First-principles data

DD-PBE0 + transition-state theory with r²SCAN prefactors gives an interstitial H2 molecule in 2:1:1 amorphous In-Ga-Zn oxide (ratio In:Ga:Zn) (mean of void-adjacent sites) (remark: a learned potential made the glass; not checked against measurements) a log₁₀(k/s⁻¹), H2 to M–H + hydroxyl via the lowest barrier, charge state 0, 100 °C of 5.7, a log₁₀(k/s⁻¹), H2 to M–H + hydroxyl via the lowest barrier, charge state 0, 250 °C of 7.5 and a log₁₀(k/s⁻¹), H2 to M–H + hydroxyl via the lowest barrier, charge state 0, 400 °C of 8.5.